Calculated properties

With ωB97M-V//ωB97X-D3(BJ), we obtain for the gas-phase dissociative ionization e⁻ + MoCl4(OtBu) → MoCl4 + OtBu⁺ (rearranged) + 2 e⁻ (remark: not checked against measurements) a thermochemical threshold energy at 0 K of 8.24 eV.
With B2GP-PLYP-D3(BJ)//ωB97X-D3(BJ), we obtain for the gas-phase ion-pair formation e⁻ + InMe3 → InMe2⁺ + CH3⁻ + e⁻ (remark: not checked against measurements) a thermochemical threshold energy at 0 K of 8.46 eV.